{"formula": "Ni3AgN", "sg": "Pm-3m", "xc": "r²SCAN", "nearest-neighbour Ni–N distance [Å]": 1.90, "nearest-neighbour Ni–Ag distance [Å]": 2.68}
{"formula": "CaHfCu10", "sg": "Pmmm, #47", "xc": "r²SCAN", "nearest-neighbour Cu–Cu distance [Å]": 2.39, "nearest-neighbour Hf–Cu distance [Å]": 2.77, "nearest-neighbour Ca–Cu distance [Å]": 2.89}
{"formula": "Ca3ZnIn2", "sg": "Cmmm, #65", "xc": "r²SCAN", "nearest-neighbour Ca–Zn distance [Å]": 3.18, "nearest-neighbour Ca–In distance [Å]": 3.28}
{"formula": "DyZn5", "sg": "P6/mmm, #191", "xc": "r²SCAN", "nearest-neighbour Zn–Zn distance [Å]": 2.56, "nearest-neighbour Dy–Zn distance [Å]": 3.04}
{"formula": "MgIn2Br3Cl", "sg": "Immm, #71", "xc": "r2SCAN+rVV10", "nearest-neighbour Mg–Cl distance [Å]": 2.43, "nearest-neighbour Mg–Br distance [Å]": 2.60, "nearest-neighbour In–Br distance [Å]": 3.19}
{"formula": "La10Bi3Te3", "sg": "P-62m, #189", "xc": "r2SCAN+rVV10", "nearest-neighbour La–Te distance [Å]": 3.24, "nearest-neighbour La–Bi distance [Å]": 3.26, "nearest-neighbour La–La distance [Å]": 3.27}
{"formula": "K2AgAlH6", "sg": "I4/mmm, #139", "xc": "r²SCAN", "nearest-neighbour Al–H distance [Å]": 1.75, "nearest-neighbour Ag–H distance [Å]": 1.83, "nearest-neighbour K–H distance [Å]": 2.79}
{"formula": "SrAg9Zn3", "sg": "C2/m, #12", "xc": "r²SCAN", "nearest-neighbour Ag–Zn distance [Å]": 2.63, "nearest-neighbour Zn–Zn distance [Å]": 2.63, "nearest-neighbour Ag–Ag distance [Å]": 2.81, "nearest-neighbour Sr–Ag distance [Å]": 3.35}
{"formula": "CuZnAs2O7", "sg": "P2_1/c, #14", "xc": "r²SCAN", "nearest-neighbour As–O distance [Å]": 1.65, "nearest-neighbour Cu–O distance [Å]": 1.92, "nearest-neighbour Zn–O distance [Å]": 2.00}
{"formula": "Sc4Ti2Sn3C3", "sg": "C2/c, #15", "xc": "r²SCAN", "nearest-neighbour Ti–C distance [Å]": 2.11, "nearest-neighbour Sc–C distance [Å]": 2.28, "nearest-neighbour Sc–Sn distance [Å]": 3.06}
{"formula": "LaHf5", "sg": "P-62m, #189", "xc": "r²SCAN", "nearest-neighbour Hf–Hf distance [Å]": 3.13, "nearest-neighbour La–Hf distance [Å]": 3.28}
{"formula": "SrPdCu4", "sg": "P-6m2", "xc": "r²SCAN", "nearest-neighbour Cu–Cu distance [Å]": 2.52, "nearest-neighbour Pd–Cu distance [Å]": 2.57, "nearest-neighbour Sr–Cu distance [Å]": 3.02}